Formula  Case  Functional  Remark  Stable charge with the Fermi level at the VBM of amorphous InGaZnO4 [e]  Stable charge with the Fermi level at the CBM of amorphous InGaZnO4 [e]
Zn on the Si site near the a-SiO2/a-InGaZnO4 heterointerface (interface model 2)  1.9 Å into the amorphous SiO2 from interface 2, at a site bonded to 4 O  HSE06  one site in one model; shallow levels aren't counted; includes a wider rearrangement of the stack  0.00  -2